Calculated properties

formula  space group  case  theory  remark  result
AgNiAl  I4mm  (110) surface, 4.2 Å film  DFT (r2SCAN)  -  mean density of states in a window of roughly ±0.2 eV centred on E_F 0.545 states/eV per atom
monoclinic Cu1 In1 Te2  No. 12  -  DFT-PBEsol  -  mean density of states in a window of roughly ±0.2 eV centred on E_F 0.664 states/eV per atom; Fermi-surface average of v_F 5.776 10⁵ m/s
hexagonal Ge2 Pd6 Si1  No. 189  (10-10) surface, 17.4 Å thick film  DFT-PBE  -  mean density of states in a window of roughly ±0.2 eV centred on E_F 0.270 states/eV per atom
CuCrTe2  P-4m2  -  rev-vdW-DF2  -  mean density of states in a window of roughly ±0.2 eV centred on E_F 0.585 states/eV per atom; Fermi-surface average of v_F 3.248 10⁵ m/s; electron spin polarization in an energy window around E_F 99.87 %; maximum local spin moment 3.006 Bohr magnetons
rhombohedral Si1 Sn1  No. 166  -  DFT-PBEsol  doubtful  mean density of states in a window of roughly ±0.2 eV centred on E_F 0.245 states/eV per atom; Fermi-surface average of v_F 4.702 10⁵ m/s
rhombohedral Cd3 In1  No. 166  (10-10) surface, 5.8 Å thick film  DFT-PBE  -  mean density of states in a window of roughly ±0.2 eV centred on E_F 0.384 states/eV per atom
tetragonal Hf3 Si2  No. 127  (100) surface, 7.0 Å thick film  DFT (LDA)  -  mean density of states in a window of roughly ±0.2 eV centred on E_F 1.122 states/eV per atom
hexagonal NiSe  P63/mmc  (10-10) surface, 9.5 Å film  BLYP  -  mean density of states in a window of roughly ±0.2 eV centred on E_F 0.857 states/eV per atom
orthorhombic Co1 Sc1 Sn1  No. 69  (110) surface, 4.6 Å thick film  DFT-PBEsol  -  mean density of states in a window of roughly ±0.2 eV centred on E_F 0.811 states/eV per atom
trigonal Co1 Cu1 Ni1  No. 156  (11-20) surface, 4.9 Å thick film  DFT-PBEsol  -  mean density of states in a window of roughly ±0.2 eV centred on E_F 1.161 states/eV per atom; electron spin polarization in an energy window around E_F -70.00 %; maximum local spin moment 1.851 Bohr magnetons
B19 TiAu  -  (110) surface, 4.9 Å thick film  DFT-PBEsol  -  mean density of states in a window of roughly ±0.2 eV centred on E_F 1.306 states/eV per atom; electron spin polarization in an energy window around E_F 11.50 %; maximum local spin moment 0.674 Bohr magnetons
cubic Ac  No. 225  (110) surface, 9.8 Å thick film  DFT-PBEsol  doubtful  mean density of states in a window of roughly ±0.2 eV centred on E_F 1.765 states/eV per atom
hcp Ag  P63/mmc  -  SCC-DFTB (tight binding)  -  mean density of states in a window of roughly ±0.2 eV centred on E_F 0.351 states/eV per atom; Fermi-surface average of v_F 11.26 10⁵ m/s
tetragonal Co2 Mn1 Pd1  No. 99  (110) surface, 7.8 Å thick film  DFT-PBE  -  mean density of states in a window of roughly ±0.2 eV centred on E_F 0.885 states/eV per atom; electron spin polarization in an energy window around E_F -52.54 %; maximum local spin moment 3.957 Bohr magnetons
tetragonal Ni1 Ru1 Si4  No. 123  -  DFT-PBEsol  -  mean density of states in a window of roughly ±0.2 eV centred on E_F 0.356 states/eV per atom
rutile MoO2  No. 136  -  DFT-PBE  doubtful  mean density of states in a window of roughly ±0.2 eV centred on E_F 0.307 states/eV per atom; electron spin polarization in an energy window around E_F 67.97 %
Ti2Ag  I4/mmm  -  LDA (VWN)  -  mean density of states in a window of roughly ±0.2 eV centred on E_F 0.738 states/eV per atom; Fermi-surface average of v_F 3.303 10⁵ m/s
tetragonal Ru2 V1 Y1  No. 123  -  DFT-PBE  -  mean density of states in a window of roughly ±0.2 eV centred on E_F 0.752 states/eV per atom; Fermi-surface average of v_F 2.766 10⁵ m/s
orthorhombic Mo1 Nb1  No. 65  (100) surface, 8.1 Å thick film  DFT-PBE  -  mean density of states in a window of roughly ±0.2 eV centred on E_F 1.127 states/eV per atom
trigonal Ag1 Ni1 Sn2  No. 164  (10-10) surface, 7.2 Å thick film  DFT (LDA)  doubtful: the k-mesh, or the interpolation on it, may be too coarse  mean density of states in a window of roughly ±0.2 eV centred on E_F 0.615 states/eV per atom
F1 Li2 O2 V1  -  film with its surfaces parallel to the (100) planes, ca. 9 Å thick, in the ordered crystal's own setting, outermost V sites occupied by Fe  DFT-PBEsol  -  mean density of states in a window of roughly ±0.2 eV centred on E_F 0.307 states/eV per atom; electron spin polarization in an energy window around E_F 32.14 %; maximum local spin moment 2.391 Bohr magnetons
L11 NiCu  -  -  optB86b-vdW  -  mean density of states in a window of roughly ±0.2 eV centred on E_F 0.879 states/eV per atom; Fermi-surface average of v_F 3.425 10⁵ m/s; electron spin polarization in an energy window around E_F -18.00 %; maximum local spin moment 0.136 Bohr magnetons
tetragonal As2 Ba1 Co1 Mn1  No. 119  (100) surface, 8.0 Å thick film  DFT-PBE  doubtful  mean density of states in a window of roughly ±0.2 eV centred on E_F 0.523 states/eV per atom; electron spin polarization in an energy window around E_F 0.85 %; maximum local spin moment 3.407 Bohr magnetons
FePtNi2  Pmmm  (110) surface, 8.5 Å film  DFT-PBE  -  mean density of states in a window of roughly ±0.2 eV centred on E_F 1.102 states/eV per atom; electron spin polarization in an energy window around E_F -64.74 %; maximum local spin moment 3.039 Bohr magnetons